Calculated properties

crystal  space group  system  method  result
SnCoBiO$_{5}$  C2/c  -  HSE06  calculated bandgap 2.72 eV
PdSr$_{4}$Ba  C2/c  -  r2SCAN  atomic volume 49.5 Å^3/atom
BiPd$_{2}$  I4/mmm  -  r2SCAN  unscreened intraband plasma energy 6.82 eV; ħω of the lowest plasmon 15.21 eV; LSPR quality factor −ε′/ε″ (λ = 633 nm) 0.21; solar absorptivity of the opaque material 36 %; fraction of daylight transmitted by a 10-nm-thick film 28 %; spectral extent of optical hyperbolicity 0.00 eV
In$_{2}$PtRh$_{3}$La$_{2}$  P3m1  -  r2SCAN  atomic volume 21.2 Å^3/atom
Sc2Fe3Co  R-3m  -  r2SCAN  ε$_{2}$ at 0.5 eV excluding the intraband (Drude) term 29; ε$_{2}$ at 0.75 eV excluding the intraband (Drude) term 37; ε$_{2}$ at 1 eV excluding the intraband (Drude) term 54; ε$_{2}$ at 1.25 eV excluding the intraband (Drude) term 35; ε$_{2}$ at 1.5 eV excluding the intraband (Drude) term 38; ε$_{2}$ at 2 eV excluding the intraband (Drude) term 22
SrLaPSe  R3m  -  r2SCAN + SOC  Δ$_{SO}$ 0.16 eV; spin splitting of the valence band 0.00 meV; conduction-band spin splitting 0.00 meV; conduction band spin splitting parameter α$_{c}$ 0.11 eV Å
ordered PdGe$_{0.5}$Si$_{0.5}$  P2$_{1}$/m  -  r2SCAN  number of electrons in occupied 4d states per Pd atom 9.2; centroid of the occupied Pd 4d PDOS (E$_{F}$ = 0) -4.34 eV; number of electrons in occupied 4s states per Ge atom 1.5; centroid of the occupied Ge 4s PDOS (E$_{F}$ = 0) -8.96 eV; number of electrons in occupied 4p states per Ge atom 2.7; centroid of the occupied Ge 4p PDOS (E$_{F}$ = 0) -4.05 eV
NpCoK$_{2}$O$_{6}$  I4/mmm  237Np Mössbauer spectrum  r2SCAN  isomer shift at Np nuclei (NpAl$_{2}$ standard) -57 mm/s
V$_{4}$Si$_{2}$CN  P-3m1  -  r2SCAN  ε′(633 nm) -1.6; ε$_{2}$ at 633 nm 19
Al$_{2}$FeCa$_{2}$Si$_{3}$O$_{13}$  P2$_{1}$/m  -  r2SCAN+U  convex hull distance ΔE$_{hull}$ 58 meV per atom; theoretical density 3.47 g/cc
V$_{5}$Ti$_{5}$Si$_{6}$  Amm2  -  r2SCAN  average atomic basin volume of titanium from Bader analysis 11.4 Å³; average atomic basin volume of vanadium from Bader analysis 10.8 Å³; average atomic basin volume of silicon from Bader analysis 18.9 Å³
RuBaGe$_{2}$  P2$_{1}$/m  -  r2SCAN  unscreened intraband plasma energy 2.76 eV; unscreened plasma energy (minimum over polarisation directions) 2.39 eV; ħω of the lowest plasmon 12.62 eV; solar absorptivity of the opaque material 49 %; fraction of daylight transmitted by a 10-nm-thick film 29 %; spectral extent of optical hyperbolicity 0.00 eV
PdLaSi$_{2}$  Cmcm  -  r2SCAN  number of electrons in occupied 3p states per Si atom 2.8; centroid of the occupied Si 3p PDOS (E$_{F}$ = 0) -3.21 eV
LaO$_{2}$H$_{2}$I  P2$_{1}$/m  -  r2SCAN shifted to the HSE06 gap + SOC  direct absorption onset at α = 1 μm⁻¹ 4.11 eV; calculated absorption onset relative to the band gap 0.26 eV; direct absorption onset at α = 10 μm⁻¹ 4.83 eV; linear absorption coefficient (direct transitions, 589 nm) 0.00 per μm; theoretical maximum power conversion efficiency of a 0.5 μm thick solar cell from direct absorption 0.0 %
GaLa$_{2}$Ge  Amm2  -  r2SCAN  optical reflectivity R at 450 nm 50 %; optical reflectivity R at 550 nm 48 %; optical reflectivity R at 633 nm 48 %; optical reflectivity R at 650 nm 48 %
SnGaTlSe$_{3}$  Cmcm  -  r2SCAN+rVV10  mean Bader charge on thallium atoms 0.57 e; mean Bader charge on gallium atoms 0.99 e; mean Bader charge on tin atoms 0.96 e; mean Bader charge on selenium atoms -0.84 e